Calculated properties

LiYVWO6 in P42/n
functional: r²SCAN+U with independent particles and r²SCAN+U's gap, at long wavelengths
long-wavelength birefringence in the independent-particle approximation: 0.030
independent-particle refractive index in the long-wavelength limit: 2.48

SnPb3Ge4Te8 in Cm, monoclinic
functional: HSE06
calculated electronic band gap: 0.9 eV

BaSiO3 in P212121
functional: r²SCAN0
formation energy per atom: -3.3 eV/atom
experiment: formation enthalpy -1620.5 kJ/mol (298 K)

Ti8O5N3F8 in P4/mmm
functional: r2SCAN
lowest plasma frequency ω_p along any direction: 2.29 eV
largest principal plasma frequency: 3.81 eV
plasma frequency along the a axis: 3.81 eV
plasma frequency ω_p along b: 3.81 eV
ħω_p,c: 2.29 eV
rms Fermi velocity: 4.29 10⁵ m/s

(10-12)-oriented cinnabar HgTe surface
functional: r²SCAN+rVV10
E_surf: 0.3 J m-2

Na2BaO in I4/mmm
functional: r2SCAN
volume per atom: 29 Å³/atom

Sr2Li2K5Te3 in P-3m1, trigonal, spin-orbit: if heavy
functional: the Boltzmann equation for a metal (on r²SCAN's electron-phonon coupling, with PBEsol's spin-orbit correction)
ρ_ph(300 K) from r2SCAN with any SOC correction: 20.53 μΩ·cm
ρ_ph(300 K) along the best-conducting direction (r2SCAN, SOC-corrected where applicable): 13.99 μΩ·cm
ρ_max/ρ_min over directions (r2SCAN, SOC-corrected where applicable): 22.81
conduction-electron mean free path at room temperature calculated with r2SCAN plus any correction for spin-orbit interaction: 24.1 nm
Drude relaxation time at room temperature (r2SCAN, with any spin-orbit correction): 39.8 fs
r2SCAN resistivity of a square wire of width 8 nm at room temperature, including any spin-orbit correction: 36.1 μΩ·cm

Ta2MgO4 in Pnnm, orthorhombic, temperature: 300
functional: Boltzmann equation in PET-MAD, on a structure that the potential relaxed and DFT didn't
direction-averaged lattice thermal conductivity at room temperature from the phonon BTE with a machine-learning interatomic potential: 38.77 W/(m K)
lattice thermal conductivity along the most conductive direction at room temperature from the Boltzmann transport equation with a machine-learned potential: 56.06 W/(m K)
lattice thermal conductivity along the least conductive direction at room temperature (BTE, machine-learned potential): 10.77 W/(m K)
ratio of largest to smallest principal lattice thermal conductivity at room temperature from the phonon Boltzmann equation with a machine-learnt potential: 5.20
average isotopically pure lattice thermal conductivity at room temperature (BTE, machine-learning potential): 39.06 W/(m K)
MLIP-BTE average phonon linewidth normalized by frequency at room temperature: 0.66 %

CdGeTeO6 in P312, trigonal
functional: HSE06
calculated electronic band gap: 3.9 eV

In5CoTb in P4/mmm, tetragonal
functional: r2SCAN
remark: 4f moments left out
net magnetic moment μ: 0.0 μ_B/atom

BiCa5LiS2F10 in I4mm, tetragonal
functional: r²SCAN+rVV10
density ρ: 3.93 g cm⁻³
energy above the convex hull of competing phases: 33 meV atom⁻¹
cohesive energy of the solid: 5.12 eV/atom

As2S3 in P63cm, hexagonal
functional: HSE06
calculated minimum vertical gap between the valence and conduction bands: 2.82 eV
experiment: As2S3 (phase not stated): smallest direct gap 2.8 eV (single crystal, absorption)